## tetragonal ZnI2 (space group I-42d)
r2SCAN+rVV10 results
formation energy: -0.67 eV per atom
measured: ZnI2 (I41/acd): formation enthalpy = -49.72 kcal/mol, or -0.7187 eV/atom (298 K)

## orthorhombic FeCoSiO4 (space group Cmc2_1)
r2SCAN+U results
formation energy: -2.09 eV per atom

## trigonal RbScS2O8 (space group P-3)
PBE results
formation energy: -2.03 eV per atom

## hexagonal NpB2 (space group P6/mmm)
PBE results
formation energy: -0.43 eV per atom